Computed values

r2SCAN run on an O vacancy with added H near the interface of amorphous Al2O3 on amorphous InGaZnO4, 2.0 Å into the amorphous Al2O3 from interface 1 (remark: one site in one model; the passivant doesn't stay bonded at the defect; its depth differs with its charge; this method missed its lab check) finished: O-H bond length (charge state +3) = 0.995 Å, harmonic O-H stretch wavenumber (charge state +3) = 3090 cm-1, anharmonic O-H stretch wavenumber (charge state +3) = 2756 cm-1, harmonic O-D stretch wavenumber (charge state +3) = 2249 cm-1, anharmonic O-D stretch wavenumber (charge state +3) = 2072 cm-1
r2SCAN run on W on Ga's site with added H near the interface of amorphous SiO2 on amorphous InGaZnO4 (model 2), depth in a-InGaZnO4 = 4.0 Å, relative to interface 1 (remark: one site in one model; this method missed its lab check) finished: O-H bond length (charge state +4) = 0.975 Å, harmonic O-H stretch wavenumber (charge state +4) = 3542 cm-1, anharmonic O-H stretch wavenumber (charge state +4) = 3312 cm-1, harmonic O-D stretch wavenumber (charge state +4) = 2578 cm-1, anharmonic O-D stretch wavenumber (charge state +4) = 2457 cm-1
r2SCAN run on regular Si-Si bond with added H and OH near the interface of SiO2 on Si(001) (model 2), distance from interface 1 into the Si: 1.9 Å (remark: one site in one model; this method missed its lab check) finished: O-H bond length (charge state 0) = 0.967 Å, harmonic O-H stretch wavenumber (charge state 0) = 3678 cm-1, anharmonic O-H stretch wavenumber (charge state 0) = 3469 cm-1, harmonic O-D stretch wavenumber (charge state 0) = 2677 cm-1, anharmonic O-D stretch wavenumber (charge state 0) = 2566 cm-1
r2SCAN run on V_O with added H near the a-Al2O3/a-InGaZn4O7 interface, depth in a-Al2O3 = 0.1 Å, relative to interface 1 (remark: one site in one model; the passivant doesn't stay bonded at the defect; this method missed its lab check) finished: O-H bond length (charge state +3) = 1.011 Å, harmonic O-H stretch wavenumber (charge state +3) = 2836 cm-1, anharmonic O-H stretch wavenumber (charge state +3) = 2364 cm-1, harmonic O-D stretch wavenumber (charge state +3) = 2065 cm-1, anharmonic O-D stretch wavenumber (charge state +3) = 1823 cm-1